Computed values

| formula | space group | system | method | remark | result |
|---|---|---|---|---|---|
| the reactant complex of the gas-phase ligand exchange RhCl(PF3)2 + Si2H6 → RhH(PF3)2 + SiH3SiH2Cl | - | singlet | PW6B95-D3(BJ)//ωB97X-D3(BJ) | not checked against measurements | enthalpy relative to the separated reactants at 298 K -97.1 kJ mol⁻¹ |
| MgSiO3 (amorphous) | - | reaction Mg-O + H2O → Mg-OH + H-O of one molecule with one Mg-O bond, at one 1.97 Å bond picked for a low transition state and for a low product, with the attacked Mg bonded to 4 O, and the leaving O to 1 Si and 2 Mg at angles of 91° and 141° to the bond | r2SCAN+rVV10 | a learned potential made the glass; other bonds change too; rough, as the saddle's unstable mode wasn't resolved; the attacked bond doesn't fully break; a higher saddle may lie on the way | ZPE of the transition state minus that of the free gas and the empty glass 0.06 eV |
| Si30C10O55H30 model of organosilicate glass (SiCOH) with a methyl-to-silicon ratio of 1:3 | - | one HCl molecule, deepest energy well in a single cell, centered 2.85 Å from the closest atom of the undisturbed matrix, with a closest contact of 1.98 Å between H and O | r2SCAN on r2SCAN+rVV10 geometries | not checked against measurements; the glass is a bond-switching model | incorporation energy E_inc (free-gas reference, negative means bound) -0.22 eV |
| the reaction CHNH* → HCN* + H* on Al/Co-terminated CoAl(110) | - | - | optB88-vdW//rev-vdW-DF2 | not checked against measurements | energy of reaction with all species adsorbed separately -0.40 eV |
| oxygen interstitial (O_i) in amorphous Ga2O3 | - | charge 0, as a peroxide ion, with O bonded to Ga at 1.95 Å, Ga at 2.10 Å, and O bonded to Ga at 1.93 Å, Ga at 2.01 Å | r²SCAN | a learned potential made the glass | r(O–O) 1.527 Å; harmonic wavenumber of the highest localised defect vibration (host immobilised) 835 cm^-1; mean Bader charge on those oxygen atoms -0.72 e |
| Si vacancy near the interface of SiO2 on 4H-SiC(11-20) | - | 3.8 Å inside the 4H-SiC as measured from interface 2, site with 4 bonds to C | HSE | one site in one model; the defect moves or rebonds away from this site; this method missed its lab check | E_vert(+1 → 0) − E_V in 4H-SiC 2.50 eV; reorganisation energy released in charge state 0 after vertical charge transition from +1 0.46 eV; E_vert(0 → +1) − E_V in 4H-SiC 1.51 eV; reorganisation energy released in charge state +1 after vertical charge transition from 0 0.53 eV; configuration coordinate displacement ΔQ for the +1/0 transition 1.7 amu^½ Å |
| amorphous 3:1:1 indium-gallium-zinc oxide | - | O atom (neighbours Ga at 1.86 Å (which has 5 O), Ga at 1.90 Å (4 O), In at 2.05 Å (5 O); 2.48 Å from the defect) at an O vacancy holding one H (charge +1; as H on metal; the missing O was bonded to 3 In and 1 Ga; nearest metals Ga at 1.7 Å, In at 2.3 Å, In at 2.6 Å, In at 2.7 Å and In at 3.3 Å) | r²SCAN | not checked against measurements; a learned potential made the glass; without the cell's charged background, about 0.2 eV higher per unit of positive charge; with the core hole its sign may differ | initial-state ΔBE(O 1s) vs. the O mean in the defect-free film -0.22 eV; initial-state contribution to the O 1s binding energy shift, referenced to the same atom with no defect present -0.44 eV |
| gas-phase ion-pair formation e⁻ + Pt(MeCp)Me → Pt(MeCp)⁺ + CH3⁻ + e⁻ | - | - | r2SCAN-D4//ωB97X-D3(BJ) | not checked against measurements; a ground state's spin is unsure | thermodynamic energy threshold E_thr at 0 K 9.75 eV |
| Al-Sc compound Al3Sc | Pm-3m | substitutional Sc on the Al sublattice at an anti-phase boundary on (111), one half-crystal displaced by 1/2[1-10] relative to the other | r2SCAN (VASP) | - | magnetic moment of Sc far from the fault 0.14 μB |
| the reaction SiCl* → Cl* + Si* on Cu(111) | - | - | optB88-vdW//rev-vdW-DF2 | the same calculation in rev-vdW-DF2 missed its lab check | activation barrier relative to the adsorbed reactant 0.58 eV |
| gaseous WBr⁺ | - | cation of: tungsten monobromide | ωB97M-V//ωB97X-D3(BJ) | - | spin multiplicity of the ground state 5 |
| InGaZnO4 (R3m) with Zr on 4% of the Ga sites (4.9×10²⁰ cm⁻³) | - | crystal with Ga and Zn in separate layers, periodic array of neutral dopants, at the undoped r2SCAN lattice, no spin-orbit coupling | TASK on r2SCAN geometries | not checked against measurements | mean energy of the lowest Zr d level in the conduction band (above the valence band edge) 5.25 eV; bottom of the lowest Zr d level in the conduction band (above the valence band edge) 5.17 eV; top of the lowest Zr d level in the conduction band (above the valence band edge) 5.37 eV; filling of the lowest Zr d level in the conduction band 0.0 %; share on Zr of the lowest Zr d level in the conduction band 57 % |